PBEsol+U predicts that the (11-20) surface of SrCoAsO6 (space group P312) (4.9 Å film) (remark: doubtful: it includes the strain energy of another functional's geometry) has a surface energy of 0.73 J/m2.

HSE06 gives YNi2Zn4 (space group I4/mmm) (remark: doubtful: it includes the strain energy of another functional's geometry) a formation energy of -0.25 eV/atom.

BEEF-vdW predicts that NiC₂N₂SeS (space group Cm, #8) has a magnetic moment of 0.29 μB/atom.

r2SCAN predicts that an In-on-Ge substitution in potassium germanium trichloride (space group P2₁/m, #11) (1 in 6) has a net spin moment of the cell of 1 μB and a largest spin moment on one atom of 0.258 μB.